First-principles data

- pristine (100) surface of TiN, reaction Mo(CO)6 → Mo(CO)5* + CO* at a full inhibitor layer of pyridine (bound by pyridine → C5H4N* + ½ H2; 4.5 per nm²), cell footprint 1.78 nm², gas pressure set to 10 Pa: transition-state theory on r2SCAN+rVV10 (remark: not checked against measurements; from a constrained structure, not a true saddle; the inhibitors move aside, over an unknown barrier; with estimated vibrations) log10 of the reaction probability per collision (250 °C) -43.2
- amorphous Al2O3 with 7.2 OH per 100 Å² of surface, reaction [C6H5N]H* + MoO2(acac)2 → [C6H5N]MoO2(acac)* + Hacac (MoO2(acac)2 = bis(acetylacetonato)dioxomolybdenum) at a full inhibitor layer of aniline (bound by aniline + OH* → C6H6N* + H2O; 4.5 per nm²), cell footprint 1.11 nm², gas pressure set to 10 Pa: transition-state theory on optB88-vdW//r2SCAN+rVV10 (remark: not checked against measurements; from a constrained structure, not a true saddle; one patch of a glass that a learned potential made; the slab has a lower form; with estimated vibrations) log10 of the reaction probability per collision (250 °C) -44.5
- pristine cubic TaN(100), distorted, reaction [C2H3O2]* + Ta(NMe2)5 → NMe2* + [C2H3O2]Ta(NMe2)4* (Ta(NMe2)5 = pentakis(dimethylamido)tantalum) at a full inhibitor layer of acetic acid (bound by AcOH → C2H3O2* + ½ H2; 5.2 per nm²), cell footprint 1.54 nm², gas pressure set to 10 Pa: transition-state theory on r2SCAN+rVV10 (remark: not checked against measurements; a structure isn't fully relaxed; from a constrained structure, not a true saddle; the ideal slab's distortion is peculiar to this cell; with estimated vibrations) log10 of the reaction probability per collision (250 °C) -43.2
- pristine Ru(0001), reaction AlH3(NMe3) → AlH2(NMe3)* + H* (AlH3(NMe3) = trihydrido(trimethylamine)aluminium) at a full inhibitor layer of (dimethylamino)trimethylsilane (bound by SiMe3(NMe2) → SiC5H14N* + ½ H2; 1.9 per nm²), less one molecule per cell,, cell footprint 1.57 nm², gas pressure set to 10 Pa: transition-state theory on r2SCAN+rVV10 (remark: not checked against measurements; an unconfirmed saddle; with estimated vibrations) log10 of the reaction probability per collision (250 °C) 0.0
- pristine W(110), reaction [C6H5N]H* + SiH2I2 → [C6H5N]SiH2I* + HI at a full inhibitor layer of aniline (bound by aniline → C6H6N* + ½ H2; 2.7 per nm²), cell footprint 1.48 nm², gas pressure set to 10 Pa: transition-state theory on r2SCAN+rVV10 (remark: not checked against measurements; from a constrained structure, not a true saddle; with estimated vibrations) log10 of the reaction probability per collision (400 °C) 0.0
- bare amorphous HfO2, reaction Mo(PhEt)2 → Mo(PhEt)* + PhEt (Mo(PhEt)2 = bis(ethylbenzene)molybdenum), 1.19 nm² cell, gas at 10 Pa: transition-state theory on r2SCAN+rVV10 (remark: this method missed its lab check on sticking probabilities; a higher saddle may lie on the way; a lower path may exist; an unconfirmed saddle; an upper limit; one patch of a glass that a learned potential made) log10 of the reaction probability per collision (250 °C) -8.3
- pristine Mo(110), reaction MoO2Cl2 → MoO2Cl* + Cl* at a full inhibitor layer of iodoethane (bound by EtI → C2H5* + I*; 2.6 per nm²), less one molecule per cell,, cell footprint 1.54 nm², gas pressure set to 10 Pa: transition-state theory on rev-vdW-DF2//r2SCAN+rVV10 (remark: not checked against measurements; an upper limit; the inhibitors move aside, over an unknown barrier; with estimated vibrations) log10 of the reaction probability per collision (400 °C) 0.0
- pristine Cu(111), reaction Mo(PhEt)2 → C16H19Mo* + H* (by C-H scission; Mo(PhEt)2 = bis(ethylbenzene)molybdenum), cell footprint 1.48 nm², gas pressure set to 10 Pa: transition-state theory on rev-vdW-DF2//r2SCAN+rVV10 (remark: this method missed its lab check on sticking probabilities; a structure isn't fully relaxed; the path was followed in a higher electronic state; the saddle may be that of another motion; with estimated vibrations) log10 of the reaction probability per collision (250 °C) -7.6